- Sc2InGaO6 [R3], neutral Sc vacancy (site 2 of 2), 40-atom cell: r2SCAN total spin magnetic moment of the cell 3 Bohr magnetons, max. atomic spin moment ms 0.613 Bohr magnetons
- orthorhombic CdMg3O4 (cadmium magnesium oxide) [Amm2], Ag substitutional on Cd, on 1 of 4 sublattice sites: vdW-DF-C09 total spin magnetic moment of the cell 1 Bohr magnetons, max. atomic spin moment ms 0.355 Bohr magnetons
- orthorhombic LiLa4CuO8 (lithium lanthanum copper oxide) [Cmmm], neutral F interstitial, 28-atom supercell: LDA total spin magnetic moment of the cell 0.999 Bohr magnetons, max. atomic spin moment ms 0.144 Bohr magnetons
- monoclinic Ba2SrTi3O9 (barium strontium titanium oxide) [Pm], neutral Ba-site vacancy, 30-atom supercell: rev-vdW-DF2 (remark: doubtful: the moment doesn't fit the electron count, so bands are partly filled on this k-mesh) total spin magnetic moment of the cell 0.565 Bohr magnetons, max. atomic spin moment ms 0.038 Bohr magnetons
- columbite TiO2, neutral Li interstitial, 24-atom supercell: r2SCAN total spin magnetic moment of the cell 1 Bohr magnetons, max. atomic spin moment ms 0.145 Bohr magnetons
- cubic intermetallic PdCd3 [Pm-3m], Co substitutional on Pd, on 1 of 8 sublattice sites: RPBE (remark: doubtful) total spin magnetic moment of the cell 1.075 Bohr magnetons, max. atomic spin moment ms 1.167 Bohr magnetons
- half-Heusler LiMgBi, neutral Mg-site vacancy, 24-atom supercell: AM05 (remark: doubtful) total spin magnetic moment of the cell 0.204 Bohr magnetons, max. atomic spin moment ms 0.025 Bohr magnetons
- orthorhombic BaAg2SnSe4 (barium silver tin selenide) [I222], neutral Ag-on-Sn antisite, 32-atom supercell: PBE (remark: doubtful: the moment doesn't fit the electron count, so bands are partly filled on this k-mesh) total spin magnetic moment of the cell 0.500 Bohr magnetons, max. atomic spin moment ms 0.066 Bohr magnetons
- rhombohedral LiSr3SbO6 [R-3c], neutral Li-on-Sr antisite, 44-atom supercell: optB88-vdW total spin magnetic moment of the cell 1 Bohr magnetons, max. atomic spin moment ms 0.068 Bohr magnetons
- rhombohedral BaSrTi2O6 (barium strontium titanium oxide) [R3m], Bi substitutional on Ti (site 2 of 2), 25% Bi doping: RPBE (remark: doubtful) total spin magnetic moment of the cell 0.440 Bohr magnetons, max. atomic spin moment ms 0.083 Bohr magnetons
- rhombohedral La3ScO6 (lanthanum scandium oxide) [R3], Hf substitutional on La (site 3 of 3), on 1 of 9 sublattice sites: PBE (remark: doubtful) total spin magnetic moment of the cell 0.000 Bohr magnetons, max. atomic spin moment ms 0.000 Bohr magnetons
- trigonal In2CS [P3m1], Sn substitutional on In (4-fold site), 5.56% Sn-doped, at a (0001) biaxial strain of +1% (ordered structure's axes): PBE (remark: doubtful) total spin magnetic moment of the cell 0.926 Bohr magnetons
- monoclinic Mo4Se5S3 [Cm], Sb substitutional on Mo (site 2 of 4), on 1 of 8 sublattice sites: r²SCAN+D3(BJ) total spin magnetic moment of the cell 1 Bohr magnetons, max. atomic spin moment ms 0.276 Bohr magnetons
- cubic ZnZrF6, O substitutional on F, 4.17% O doping: PBE total spin magnetic moment of the cell 1 Bohr magnetons, max. atomic spin moment ms 0.754 Bohr magnetons
- tetragonal Sr3Fe2O5Br2 [I4/mmm], Cd substitutional on Fe, on 1 of 4 sublattice sites: HSE06 (remark: not the ground state) total spin magnetic moment of the cell 14 Bohr magnetons, max. atomic spin moment ms 3.921 Bohr magnetons
- CeCuZnP2 [P3m1], Hf substituting for Ce, 25% Hf: PBE (remark: doubtful: the moment doesn't fit the electron count, so bands are partly filled on this k-mesh) total spin magnetic moment of the cell 3.262 Bohr magnetons, max. atomic spin moment ms 0.820 Bohr magnetons
- Cd2SSe [P3m1], As substituting for S (site 2 of 2), 12.5% As: PBE+D3(BJ) (remark: doubtful: the moment doesn't fit the electron count, so bands are partly filled on this k-mesh) total spin magnetic moment of the cell 0.555 Bohr magnetons, max. atomic spin moment ms 0.105 Bohr magnetons
- ReO3-type WO3, neutral F interstitial, 32-atom supercell: PBEsol total spin magnetic moment of the cell 1 Bohr magnetons, max. atomic spin moment ms 0.566 Bohr magnetons
- monoclinic LaYNb2O8 (lanthanum yttrium niobium oxide) [C2], neutral Nb-site vacancy (site 2 of 2), 24-atom supercell: r2SCAN total spin magnetic moment of the cell 1 Bohr magnetons, max. atomic spin moment ms 0.304 Bohr magnetons
- Bi2GeO5 [Cmc21], neutral Bi vacancy, 32-atom cell: r2SCAN total spin magnetic moment of the cell 1 Bohr magnetons, max. atomic spin moment ms 0.119 Bohr magnetons
- monoclinic Ga3AsSb2 [Cm], neutral Ga-site vacancy (next to 1 As and 3 Sb), 30-atom supercell: PBE (remark: doubtful) total spin magnetic moment of the cell 0.495 Bohr magnetons, max. atomic spin moment ms 0.072 Bohr magnetons
- monoclinic Bi4I3Br [Cm], Pb substitutional on Bi (site 3 of 4), on 1 of 12 sublattice sites: PBE+D3(BJ) (remark: doubtful) total spin magnetic moment of the cell 0.498 Bohr magnetons, max. atomic spin moment ms 0.108 Bohr magnetons
- TiSnS3Se [P3m1], neutral Sn-on-Se antisite, 24-atom cell: PBE+D3(BJ) (remark: doubtful) total spin magnetic moment of the cell 0.273 Bohr magnetons, max. atomic spin moment ms 0.065 Bohr magnetons
- trigonal In2GaAlP4 (indium gallium aluminum phosphide) [P3m1], Pb substitutional on Ga, on 1 of 4 sublattice sites: HSE03 (remark: doubtful: a missing or small moment may come from starting with too little spin, or none) total spin magnetic moment of the cell 0.000 Bohr magnetons, max. atomic spin moment ms 0.000 Bohr magnetons